First-principles data

| Formula | Symmetry | System | Functional | Result |
|---|---|---|---|---|
| CuMgRhO4 | No. 74 | - | r²SCAN | average phonon frequency 376 cm^-1; Debye temperature from the mean phonon frequency 721 K; largest phonon band gap 6 cm^-1; zero-point energy 69.9 meV atom⁻¹; specific isochoric heat capacity cv at T = 298 K 0.515 J/g·K |
| ScGeSbO6 | No. 102 | T/K = 300 | r²SCAN | median MFP of heat-carrying phonons 70 nm; median speed of heat-carrying phonons 4.2 km s⁻¹; median heat-carrier lifetime 14 ps |